| crystal | symmetry | case | theory | remark | result |
|---|---|---|---|---|---|
| BBN (BaBi₂Nb₂O₉) | Cmc2₁ | (110) facet | r²SCAN | - | adsorption energy of whole H2 in r2SCAN -0.08 eV |
| hafnium indium nitride (Hf₆In₂N) | Fm3̄m | neutral vacant N site | r²SCAN | - | change of the net moment by a vacancy 0.00 μB |
| LiZnBO3 | Cc | - | DD-RSH-CAM with spin-orbit coupling | - | computed excess of the least direct gap over the band gap by DD-RSH-CAM 0.30 eV |
| ZrTiW₄ intermetallic | F4̄3m | - | r²SCAN | - | net moment 0.00 μB/atom |
| ZnBeSi₂N₄ | I4̄ | - | HSE06 with spin-orbit coupling where it matters, averaged at 300 K, over all directions | - | mean hole mass in HSE06 2.24 mₑ |
| scandium carbide (Sc₄C₃) | I4̄3d | - | an optimally tuned hybrid | - | computed band gap 0.69 eV |
| CaYO₂(O₂) | Cm | (112̄) facet | r²SCAN | may be polar | surface energy 0.77 J/m2 |
| fcc elemental cadmium | - | - | r²SCAN | - | net moment 0.00 μB/atom |
| Bi₂Mn₁₃Al₄Si₂O₂₈ | C2/m | - | r2SCAN+U | - | density 5.00 g/cm³; energy above competing phases 71 meV/atom |
| FeIn(BO₃)₂ | R3̄ | - | HSE06 | - | computed band gap 3.73 eV |
| Sr2Cu3Sn5 | Ibam | (101) surface | RPBE | - | adsorption energy of COOH by RPBE -0.76 eV; adsorption energy of HCOO by RPBE -1.59 eV; adsorption energy of COOH less that of HCOO by RPBE 0.838 eV |
| Li₃Sc(BO₃)₂ | P2₁/c | - | r²SCAN | - | net moment 0.00 μB/atom |